{"formula": "Ge", "case": "S_Ge–O_i, lowest formation energy configuration for each q", "xc": "r²SCAN", "lowest principal value of the force dipole tensor at defect charge q = 0 (positive when it dilates the crystal) [eV]": -1.2, "middle principal value of the elastic dipole tensor Pij at q = 0 (positive = expands the crystal) [eV]": 6.8, "P1 in the 0 charge state (elastic dipole principal values ordered P1 ≥ P2 ≥ P3, positive for dilatation of the crystal) [eV]": 16.3}
{"formula": "AlN (P63mc) with S on 6.25% of the N sites (3.0×10²¹ cm⁻³)", "case": "periodic array of neutral dopants, at the undoped r2SCAN lattice, no spin-orbit coupling", "xc": "HSE06 on r2SCAN geometries", "remark": "not checked against measurements", "mag. moment/dopant [Bohr magnetons]": 1, "S local moment [Bohr magnetons]": 0.00, "magnetic moment on the nearest neighbors of S [Bohr magnetons]": 0.22}
{"formula": "beta-Ga2O3", "case": "Fe_Ga–S_O, charge 0, spin 5/2, on the O site with 3 Ga at a mean 1.91 Å and the Ga site with 6 O at a mean 2.00 Å, about C1 symmetry, nucleus: O with 3 Ga at 1.86 to 2.10 Å and 1 Fe at 2.01 Å, 2.01 Å from the atom with the most spin", "xc": "r2SCAN on HSE06 geometries", "remark": "in a test radical the isotropic part was over 25% off the all-electron value", "isotropic ¹⁷O HFCC [MHz]": -10.6, "¹⁷O anisotropic HFCC A_aniso (A∥ = A_iso + 2A_aniso) [MHz]": -2.66}
{"formula": "Si", "case": "Zn_Si–F_i, total spin moment of 1 μB in the 0 charge state and 0 μB in the -1 charge state", "xc": "HSE06", "remark": "from an extrapolated curve; such barriers missed their lab check, and real ones can be far lower", "ΔEb for electron capture, q = 0 (classical, from potential energy curves along the configuration coordinate) [eV]": 0.32, "ΔEb for hole capture, q = -1 (classical, from potential energy curves along the configuration coordinate) [eV]": 0.21}